{"formula": "the reactant complex of the gas-phase ligand exchange BBr2CH3 + Al(CH3)3 → BBr(CH3)2 + Al(CH3)2Br", "case": "singlet", "xc": "ωB97X-D3(BJ)", "r_Al–Br (bond formed during the reaction) [Å]": 3.49, "Mayer bond order (MBO) of the Al–Br bond created during the reaction": 0.05}